formula; space group; functional; average interband contribution to Im(ε) in the 800–2500 nm range
Y2ZrIr4Ge3; P-4m2; r2SCAN meta-GGA; 24
Pd5PbSi; P4/mmm; r2SCAN meta-GGA; 54
Al₆Sr₅; P-6m2; r2SCAN meta-GGA; 30
SnSrSi; C2/m; r2SCAN meta-GGA; 5.1
V2MnAl; Immm; r2SCAN meta-GGA; 23
InNd₂Ge₂; P4/mbm; r2SCAN meta-GGA; 25
Pt₆Ca₂P; C2/m; r2SCAN meta-GGA; 39
GaAu₄Ag₂; Cmmm; r2SCAN meta-GGA; 49
Sn₄BiTe₇; P-3m1; r2SCAN+rVV10; 20
BiSc₂Y₂Sb; I4mm; r2SCAN+rVV10; 16
Er3NiAl3Ge2; P-62m; r2SCAN meta-GGA; 16
MgRh6Al5; Immm; r2SCAN meta-GGA; 20